{"compound": "the reaction CH3OH* + F* → CH3O* + HF* on Mo(110)", "method": "harmonic transition-state theory on optB88-vdW//rev-vdW-DF2", "remark": "the same calculation in rev-vdW-DF2 missed its lab check on barriers", "log10 of the backward rate constant in site⁻¹ s⁻¹ at 300 °C and unit coverages": 9.8}
{"compound": "surface reaction MoNI2(ads) → MoI2(ads) + N(ads) on the Mo/N termination of β-Mo2N(001)", "method": "harmonic transition-state theory on r2SCAN+rVV10//rev-vdW-DF2", "remark": "the same calculation in rev-vdW-DF2 missed its lab check on barriers; the program warned about an electronic state; only an estimate, as no saddle converged", "log10 of the backward rate constant in site⁻¹ s⁻¹ at 300 °C and unit coverages": 2.7}
{"compound": "H2_ads → 2 H_ads on Rh(111) (preadsorbed Cp, 1.3 nm⁻²)", "system": "lateral cell area: 1.57 nm²", "method": "harmonic transition-state theory on r2SCAN+rVV10//rev-vdW-DF2", "remark": "the same calculation in rev-vdW-DF2 missed its lab check on clean surfaces' barriers; the slab's lower magnetic state isn't used", "log10 of the backward rate constant in site⁻¹ s⁻¹ at 300 °C and unit coverages": 7.6, "log10 of the reactive sticking probability at 300 °C, assuming no blocking by the layer": 0.0}
{"compound": "dissociation of adsorbed TiI4 into adsorbed TiI3 and adsorbed I on the Si-terminated (021) surface of C49-TiSi2 (indexed with a < c < b)", "method": "harmonic transition-state theory on RPBE//rev-vdW-DF2", "remark": "the saddle has no imaginary mode on a rigid slab; the surface itself rearranges; it probably has a faster way to split", "log10 of the backward rate constant in site⁻¹ s⁻¹ at 300 °C and unit coverages": 6.8, "log10 γ at 300 °C, γ = reaction probability per gas-surface collision": -4.9}
{"compound": "reaction chd* → cyclo[CH2CHCHCHCHCH]* + H* on Ru(0001) precovered with 9.8 O per nm²", "system": "1.02 nm² cell, chd: 1,3-cyclohexadiene", "method": "harmonic transition-state theory on RPBE//rev-vdW-DF2", "remark": "an adsorbed state may be short-lived", "log10 of the backward rate constant in site⁻¹ s⁻¹ at 300 °C and unit coverages": 8.3}
{"compound": "surface step Al(CH3)2Cl* + CuI* → Al(CH3)2ClI* + Cu* on the aluminum-terminated (001) face of θ-CuAl2", "method": "harmonic transition-state theory on optB88-vdW//rev-vdW-DF2", "remark": "the same calculation in rev-vdW-DF2 missed its lab check on barriers; the surface itself rearranges; only an estimate, as no saddle converged", "log10 of the backward rate constant in site⁻¹ s⁻¹ at 300 °C and unit coverages": 8.2}
{"compound": "MoSi2(10-11) surface reaction MoH2* → MoH* + H* (hexagonal crystal structure, Si-terminated slab)", "method": "harmonic transition-state theory on RPBE//rev-vdW-DF2", "remark": "the barrier may be far too high, as the path may not begin at the reactant's lowest pose", "log10 of the backward rate constant in site⁻¹ s⁻¹ at 300 °C and unit coverages": 9.8}
{"compound": "CF2O* dissociation to CFO* + F* at the (111) surface of iridium", "method": "harmonic transition-state theory on RPBE//rev-vdW-DF2", "log10 of the backward rate constant in site⁻¹ s⁻¹ at 300 °C and unit coverages": 5.2, "log10 γ at 300 °C, γ = reaction probability per gas-surface collision": -9.3}
{"compound": "dissociation of SiClN(C(CH3)(NCH3))(CH3)* into SiN(C(CH3)(NCH3))(CH3)* and Cl* on Ru/Si-terminated RuSi(110) (CsCl structure)", "method": "harmonic transition-state theory on rev-vdW-DF2", "remark": "this method missed its lab check on barriers; the surface itself rearranges; a lower minimum than the products' lies just after the saddle", "log10 of the backward rate constant in site⁻¹ s⁻¹ at 300 °C and unit coverages": 11.2}